crystal & system & theory & remark & result \\
\hline
3-atom Pt nucleus on a Rh(111) substrate & putative global minimum, unreacted with the surface & PBEsol & the same calculation in r2SCAN+rVV10 missed its lab check & binding energy per atom relative to isolated adatoms (positive = bound) 0.46 eV; single-atom removal energy, referenced to an isolated adatom on the surface 0.93 eV; E/atom above the bulk metal 0.72 eV \\
Cl/Si(100)-(2×1) with Cl-Si-Si-Cl dimers & etch step (*Si)SiCl3 + H2O(g) → *SiH + SiCl3(OH)(g) (H2O breaking the last Si-Si back bond; once the site has reacted with 2 Cl2), simulation box with 1.18 nm² in-plane area & r2SCAN+rVV10 & this method missed its lab check on barriers; includes the strain of a crowded layer; the saddle covers only part of the step; the saddle may be that of another motion & forward barrier from the adsorbed state 0.60 eV; transition-state energy relative to the separated reactants 0.40 eV; overall activation barrier including desorption (largest uphill energy difference from any state to a later one) 0.60 eV \\